Simulation summary

Tl$_2$MgSiS$_4$ (I$\bar{4}$2m, No. 121) by PBEsol -> formation energy -0.78 eV/atom
Cs2Rb2TeHI (Imm2) by rev-vdW-DF2 -> formation energy -1.03 eV/atom
Ni$_2$Cu$_3$Al$_2$ (C2/m, No. 12) by r2SCAN -> formation energy -0.31 eV/atom
La$_2$Au$_4$Zn$_2$GaSn (C222, No. 21) by PBEsol+D3(BJ) (remark: doubtful: it includes the strain energy of another functional's geometry) -> formation energy -0.56 eV/atom
Ba$_2$IrNiO$_6$ (Fm$\bar{3}$m, No. 225) by vdW-DF-C09 -> formation energy -1.98 eV/atom
MgIn$_4$GaO$_8$ (R3m, No. 160) by r2SCAN -> formation energy -1.91 eV/atom
TlAlSSe (Pm) by PET-MAD-S 1.6+D3(BJ) (machine-learned potential) -> formation energy -0.57 eV/atom
CsRbLiRhBr$_6$ (P3m1, No. 156) by WC -> formation energy -1.36 eV/atom